DFT results

* ScGaO$_3$ (space group C2/c, #15), (0 0 1) slab, slab thickness = 5.3 Å: HSE06 electron affinity 2.69 eV